Calculated properties

| formula | system | method | remark | result |
|---|---|---|---|---|
| Mo(111) contact to 1L-InSe | - | r2SCAN+rVV10 with HSE06 band edges | the sheet didn't stay whole; this method failed a lab check: a barrier's change between two contacts, against spectra | electron barrier 1.006 eV; hole barrier 1.406 eV |
| Pmmn TaNi3(010)/F-43m InP(110) interface | - | r2SCAN+rVV10 | - | shortest distance across 2.13 Å; interface dipole 0.14 eV |
| P6_422 TaSi2(10-10)/Pm-3m CsPbF3(110) interface | - | r2SCAN+rVV10 | - | shortest distance across 1.99 Å; interface dipole 0.92 eV |
| F-43m CdS(110)/F-43m InAs(110) | - | HSE | this method missed its lab check | conduction offset (film less substrate) 0.47 eV |
| TaPd3 on a diamond(110) substrate | - | r2SCAN with HSE06 band edges | this method failed its lab check | electron barrier 4.27 eV; hole barrier 1.03 eV |
| AlSi3 deposited on HfO2 | - | r2SCAN with HSE06 band edges | a learned potential made the glass; doubtful | hole barrier 4.437 eV |
| I4/mmm La2BiO2(103) on I41/amd TbPO4(110) | - | r2SCAN+rVV10 | this method failed a lab check: work of separation | work of separation 0.77 J/m² |
| Sb in place of Ge or Si at the interface of SiO2 on Si0.5Ge0.5(001) | 0.81×10¹⁴ per cm² | r²SCAN | a nearly equal site gives another shift; includes band bending; an idealized interface; this method failed its lab check | potential step from the dopant (rise of SiO2's bands against Si0.5Ge0.5's) -0.35 eV |
| F-43m GaAs(110)/I-42d ZnSiAs2(110) | - | HSE | not checked against measurements | valence offset (film less substrate) 0.13 eV; conduction offset (film less substrate) -0.23 eV |
| crystalline Hf3MoN4 deposited on HfO2 | - | r²SCAN | a learned potential made the glass; this method failed its lab check | effective work function 3.380 eV |
| P6_3/m Si3N4(11-20)/P4/nbm BaAl2Te4(100) | - | r2SCAN+rVV10 with HSE06 band edges | - | valence offset (film less substrate) -2.64 eV; conduction offset (film less substrate) 1.14 eV |
| Pmn2_1 TaIrTe4(001)/P-6m2 MoC(10-11) interface | - | r2SCAN+rVV10 | - | work of separation 1.19 J/m²; shortest distance across 2.72 Å; contact potential 0.61 eV |